IrPtSi2 [#26], (010) face, 12.0 Å slab by optB88-vdW (remark: doubtful: it includes the strain energy of another functional's geometry) => specific surface energy 2.33 J/m²
ordered Ge0.5Si0.5O2 [#14], (001) face, 9.4 Å slab by PBE+D3(BJ) (remark: doubtful: it includes the strain energy of another functional's geometry) => specific surface energy 1.86 J/m²
Ca2InN [#63], (001) face, 12.5 Å slab by vdW-DF-cx (remark: doubtful: it includes the strain energy of another functional's geometry) => specific surface energy 0.77 J/m²
AuAgI2 [#160], (11-20) face, 4.6 Å slab by PET-MAD-S 1.6 (machine-learned potential) => specific surface energy 0.06 J/m²
ZnPb [#221], (110) face, 10.4 Å slab by DFT-r2SCAN (remark: doubtful: it includes the strain energy of another functional's geometry) => specific surface energy 0.34 J/m²
ordered Sc0.5In0.5N [#156], (11-20) face, 3.5 Å slab by PW91 (remark: doubtful: it includes the strain energy of another functional's geometry) => specific surface energy 1.31 J/m²
HfZrTi2N2 [#65], (100) face, 7.0 Å slab by DFT-PBEsol => specific surface energy 2.23 J/m²
Ga2AlAs2Sb [#44], (010) face, 4.1 Å slab by PBEsol+D3(BJ) (remark: doubtful: it includes the strain energy of another functional's geometry) => specific surface energy 0.78 J/m²
GaAl [Aem2], (100) surface, 13.7 Å film by PET-OMat-S (machine-learned potential) => specific surface energy 0.61 J/m²
HfIn [#62], (010) face, 6.1 Å slab by DFT-PBEsol => specific surface energy 1.48 J/m²
rocksalt magnesium oxide, (001) face, 6.2 Å slab by rigid-ion Morse (force field) => specific surface energy 1.11 J/m² [measured: surface energy 1.2 J/m² ((001) face, extrapolated to 0 K)]
monoclinic gallium(III) oxide, (100) face, 17.9 Å slab by DFT-PBEsol => specific surface energy 0.59 J/m²
TaW2Si6 [C2/m], (100) surface, 15.8 Å film by PET-OMat-S (machine-learned potential) => specific surface energy 2.13 J/m²
Au2InGa2 [#194], (0001) face, 19.7 Å slab by DFT-PBE => specific surface energy 0.65 J/m²
TaSnS2 [#194], (11-20) face, 6.6 Å slab by MACE-MPA-0 (machine-learned potential) => specific surface energy 1.02 J/m²
trirutile cobalt tantalate, (001) face, 4.5 Å slab by DFT-PBEsol => specific surface energy 2.89 J/m²
tetragonal LaC2 [I4/mmm], (110) surface, 16.8 Å film by DFT-PBE => specific surface energy 0.55 J/m²
HfPtGe2 [Pmn21], (100) surface, 3.8 Å film by r²SCAN+rVV10+SOC (remark: doubtful: it includes the strain energy of another functional's geometry) => specific surface energy 1.51 J/m²
anti-CdCl2-type caesium oxide [#166], (11-20) face, 4.1 Å slab by SevenNet-l3i5 (machine-learned potential) => specific surface energy 0.17 J/m²
FeCoNi [#107], (100) face, 6.1 Å slab by PET-OMat-S (machine-learned potential) => specific surface energy 2.42 J/m²
CsGaS2-mC16 [#15], (001) face, 8.3 Å slab by PET-OMat-S+D3(BJ) (machine-learned potential) => specific surface energy 0.50 J/m²
Ni2Cu3 [Immm], (001) surface, 12.4 Å film by DFT-PBEsol => specific surface energy 2.03 J/m²
titanium monosilicide (TiSi) [#65], (010) face, 16.5 Å slab by DFT-PBE (remark: doubtful: it includes the strain energy of another functional's geometry) => specific surface energy 1.11 J/m²
WMo2 [#139], (110) face, 8.9 Å slab by DFT-PBEsol => specific surface energy 3.27 J/m²
LaRhSi3 [I4mm], (100) surface, 6.4 Å film by rev-vdW-DF2 (remark: doubtful: it includes the strain energy of another functional's geometry) => specific surface energy 1.35 J/m²
ordered Zr0.5Ti0.5O2 [#119], (100) face, 5.8 Å slab by DFT-PBE (remark: doubtful: it includes the strain energy of another functional's geometry) => specific surface energy 0.68 J/m²
SiO2 [P21], (100) surface, 8.7 Å film by PET-OMAD-S+D3(BJ) (machine-learned potential) => specific surface energy 1.26 J/m² [measured: SiO2 (amorphous, fused silica): mean surface energy 0.3 J/m² (approximate, solid-vapour)]
WMoGe2Si2 [#12], (100) face, 12.0 Å slab by PET-OMat-S (machine-learned potential) => specific surface energy 1.62 J/m²
HfZrC2 [P-6m2], (11-20) surface, 10.0 Å film by MACE-MPA-0 (machine-learned potential) => specific surface energy 2.99 J/m²
AgCuNiSn [#31], (100) face, 4.5 Å slab by PET-OMat-S (machine-learned potential) (remark: doubtful) => specific surface energy 0.81 J/m²
thallium (Tl) [#229], (111) face, 5.7 Å slab by DFT-PBEsol (remark: doubtful: it includes the strain energy of another functional's geometry) => specific surface energy 0.41 J/m² [measured: Tl (phase not stated): mean surface energy 0.562 J/m² (545 K, in vacuum or argon)]
rocksalt zirconium nitride [#225], (110) face, 9.7 Å slab by AM05 (remark: doubtful: it includes the strain energy of another functional's geometry) => specific surface energy 2.88 J/m²